Calculated properties

MACE-MPA-0 (machine-learned potential) run on SrMgOS (space group R3m, rhombohedral) finished: formation energy per atom = -2.08 eV/atom
PET-MAD-S 1.6 (machine-learned potential) run on PbHfSb₂S₂ (space group P4mm, tetragonal) finished: formation energy per atom = -0.61 eV/atom
PBE+D3(BJ) run on Ru₂Cl₅Br (space group Amm2, orthorhombic) finished: formation energy per atom = -0.62 eV/atom
PBEsol run on CoNiCu (space group I4mm, tetragonal) finished: formation energy per atom = 0.06 eV/atom